We ran optB88-vdW//rev-vdW-DF2 on ring fragment cyclo[CH₂CH₂CH₂CH₂CH₂] adsorbed on the Si-terminated CoSi₂(111) facet (remark: the same calculation in rev-vdW-DF2 missed its lab check) and found that its adsorption energy (negative if bound) is -0.49 eV and its formation energy (against CH4(g) and H2(g)) is 2.98 eV.
We ran rev-vdW-DF2//r2SCAN+rVV10 on hexafluoroacetylacetone (enol) adsorbed on Si(111), with one H on each top Si atom (molecular adsorption, coverage 0.87 nm⁻²) (remark: not checked against measurements; at best metastable, as a reacted form is lower in r2SCAN+rVV10) and found that its adsorption energy (negative if bound) is -0.35 eV.
We ran rev-vdW-DF2 on cyclo[CH₂CH₂CH₂CHCH] bound to the Si termination of MnP-type RhSi(011) (indexed with b < a < c) (remark: this method missed its lab check) and found that its adsorption energy (negative if bound) is -1.08 eV and its formation energy (against CH4(g) and H2(g)) is 3.73 eV.
When HfCl₄ adsorbed on the clean Co(0001) surface (molecular adsorption, coverage 1.19 nm⁻²) is calculated with vdW-DF2 (remark: the same calculation in r2SCAN+rVV10 missed its lab check), the adsorption energy (negative if bound) is -0.71 eV.
When atomic Cl adsorbed on fluorinated monoclinic HfO2(-111), with 18.3 F per nm² (coverage of 0.76 nm⁻²) is calculated with rev-vdW-DF2//r2SCAN+rVV10 (remark: not checked against measurements; the surface is metastable, as it has a lower form; a bond of the surface opens), the adsorption energy (negative if bound) is -0.40 eV and the adsorption energy (against half a free Cl2 molecule) is 1.01 eV.
When acetic acid adsorbed on bare β-Si3N4(0001) (molecular adsorption, coverage 0.67 nm⁻²) is calculated with HSE06-D3//r2SCAN+rVV10 (remark: not checked against measurements; the surface is metastable, as it has a lower form; at best metastable, as a reacted form is lower in r2SCAN+rVV10), the adsorption energy (negative if bound) is -2.88 eV.
We ran rev-vdW-DF2 on BuSH adsorbed on bare Mo(110) (molecular adsorption, coverage 0.89 nm⁻²) (remark: the same calculation in r2SCAN+rVV10 missed its lab check; at best metastable, as a reacted form is lower in r2SCAN+rVV10) and found that its adsorption energy (negative if bound) is -1.86 eV.
When AlEt2Cl adsorbed on bare Cu(111) (coverage 1.14 per nm², intact) is calculated with rev-vdW-DF2 (remark: the same calculation in r2SCAN+rVV10 missed its lab check; counts from the monomer, though the vapour can be largely dimers), the adsorption energy (negative if bound) is -1.24 eV.
When atomic Cl adsorbed on hydroxylated anatase TiO2(001), with 4.7 terminal OH per nm² (coverage of 0.78 nm⁻²) is calculated with ωB97M-V//r2SCAN+rVV10 (remark: not checked against measurements; the real surface's reconstruction is left out), the adsorption energy (negative if bound) is -0.33 eV and the adsorption energy (against half a free Cl2 molecule) is 0.92 eV.
We ran HSE06-D3//r2SCAN+rVV10 on ClF₃ on α-cristobalite SiO₂(101) with 2.4 trimethylsiloxy and 2.4 OH groups per nm² (molecular adsorption, coverage 0.61 nm⁻²) (remark: not checked against measurements; distant slab atoms move, so it may depend on the cell's size; one of several forms of this termination; at best metastable, as a reacted form is lower in r2SCAN+rVV10) and found that its adsorption energy (negative if bound) is -0.54 eV.
We ran RPBE//rev-vdW-DF2 on HI adsorbed on Si-terminated PtSi(011) (axes b < a < c) (remark: the same calculation in rev-vdW-DF2 missed its lab check; some starts fell apart, so it may be short-lived) and found that its adsorption energy (negative if bound) is 0.12 eV.
When CO adsorbed on Ru(0001) precovered with 11.8 O per nm² (1.02 nm² cell) is calculated with r2SCAN+rVV10//rev-vdW-DF2 (remark: the same calculation in rev-vdW-DF2 missed its lab check on clean surfaces), the adsorption energy (negative if bound) is -1.82 eV and the change in adsorption energy from the clean surface (positive if weaker) is 0.40 eV.
When butanal adsorbed on 4H-SiC(0001), with one OH on each top Si atom (molecular adsorption, coverage 1.02 nm⁻²) is calculated with r2SCAN+rVV10 (remark: not checked against measurements; an idealized termination), the adsorption energy (negative if bound) is -0.50 eV.
When AlMe2Cl adsorbed on hydroxylated monoclinic ZrO2(-111), with 4.5 bridging OH per nm² (molecular adsorption, coverage 0.75 nm⁻²) is calculated with rev-vdW-DF2//r2SCAN+rVV10 (remark: not checked against measurements; partly dissociated, with a bond stretched by over 18%; counts from the monomer, though the vapour can be largely dimers; a bond of the surface opens), the adsorption energy (negative if bound) is -2.41 eV.
We ran optB88-vdW//rev-vdW-DF2 on CH₃NCH₂(ads) on Ni(111) (remark: the same calculation in rev-vdW-DF2 missed its lab check) and found that its adsorption energy (negative if bound) is -1.32 eV and its formation energy (against CH4(g), NH3(g) and H2(g)) is 1.73 eV.
We ran RPBE-D3//r2SCAN+rVV10 on atomic Cl adsorbed on AlN(0001), with OH on three in four of the top Al atoms and H₂O on the rest (coverage of 1.00 nm⁻²) (remark: not checked against measurements; the slab has an unscreened polarization field; the surface is metastable, as it has a lower form; a bond of the surface opens) and found that its adsorption energy (negative if bound) is -0.73 eV and its adsorption energy (against half a free Cl2 molecule) is 0.56 eV.
When AlMe3 adsorbed on bare Ge(100), with buckled dimers (p(2×2)) (coverage 0.78 per nm², intact) is calculated with HSE06-D3//r2SCAN+rVV10 (remark: the same calculation in r2SCAN+rVV10 missed its lab check; counts from the monomer, though the vapour can be largely dimers; at best metastable, as a reacted form is lower in r2SCAN+rVV10), the adsorption energy (negative if bound) is -0.91 eV.
When AlH₂I on the mixed aluminum/scandium-terminated Al₃Sc (111) surface is calculated with optB88-vdW//rev-vdW-DF2 (remark: the same calculation in rev-vdW-DF2 missed its lab check; some starts fell apart, so it may be short-lived), the adsorption energy (negative if bound) is -1.87 eV and the formation energy (against Al(s), HI(g) and H2(g)) is -2.12 eV.
We ran rev-vdW-DF2 on RhCl(CO)₂ on Rh(111) with 4.0 preadsorbed NH per nm² (cell cross-section 1.01 nm^2) (remark: this method missed its lab check on clean surfaces) and found that its adsorption energy (negative if bound) is -3.44 eV and its change in adsorption energy from the clean surface (positive if weaker) is 0.13 eV.
We ran r2SCAN+rVV10 on NF₃ on 2×1-reconstructed Si₀.₅Ge₀.₅(100) with both atoms of each dimer capped by one H (molecular adsorption, coverage 0.82 nm⁻²) (remark: not checked against measurements; one random arrangement of the alloy; at best metastable, as a reacted form is lower in r2SCAN+rVV10) and found that its adsorption energy (negative if bound) is -0.18 eV.
We ran HSE06-D3//r2SCAN+rVV10 on atomic O adsorbed on GaN(0001), with H on three in four of the top Ga atoms (coverage of 0.95 nm⁻²) (remark: not checked against measurements; the slab has an unscreened polarization field; at best metastable, as a reacted form is lower in r2SCAN+rVV10; a bond of the surface opens) and found that its adsorption energy (negative if bound) is -1.85 eV and its adsorption energy (against half a free O2 molecule) is 0.86 eV.
We ran optB88-vdW//rev-vdW-DF2 on NHNH adsorbed on Ir(111) already carrying 13.6 F adatoms per square nanometre (cell cross-section 1.03 nm^2) (remark: the same calculation in rev-vdW-DF2 missed its lab check on clean surfaces) and found that its adsorption energy (negative if bound) is -3.40 eV and its change in adsorption energy from the clean surface (positive if weaker) is -1.34 eV.
We ran r2SCAN+rVV10//rev-vdW-DF2 on Ta(CH₃O)₅ on Si-terminated TaSi₂(101̄2) (remark: the same calculation in rev-vdW-DF2 missed its lab check) and found that its adsorption energy (negative if bound) is -2.05 eV and its formation energy (against Ta(s), CH4(g), H2O(g) and H2(g)) is 0.36 eV.
We ran HSE06-D3//r2SCAN+rVV10 on Si₂H₆ on amorphous Al₂O₃ with 7.2 OH/nm² (molecular adsorption, coverage 0.90 nm⁻²) (remark: not checked against measurements; one small patch, and a learned potential made the glass; the surface is metastable, as it has a lower form) and found that its adsorption energy (negative if bound) is -0.72 eV.